Crystal  Space group  System  Theory  Result
yttrium molybdenum boride (YMoB₄)  Pbam, orthorhombic  (1 0 0) slab, outermost layer B (out of YMoB), subsurface B, YMo (out of YMoB), B, B, B, B, YMoB, B, B, YMoB and B  r2SCAN  surface energy σ 2.84 J/m2
yttrium scandate  Ibca, orthorhombic  Zr substitutional on Y (Zr_Y), site 8e at 0 0.25 0.04  HSE06  transition level ε(2-/3-) measured from the VBM 5.55 eV; transition level ε(2-/3-) measured down from the CBM 0.09 eV